Simulation summary

According to PBEsol, the point defect $\mathrm{Sb_{P}}$ in cubic boron monophosphide (electrically neutral) has a Sb–B distance to the 4 nearest B neighbors of 2.16 Å and a Sb–B stretching force constant for the 4 nearest B neighbors of 11.6 eV/Å².
According to r²SCAN, the point defect $\mathrm{Sb_{As}}$ in zinc-blende boron monoarsenide (electrically neutral) has a Sb–B distance to the 4 nearest B neighbors of 2.20 Å and a Sb–B stretching force constant for the 4 nearest B neighbors of 9.8 eV/Å².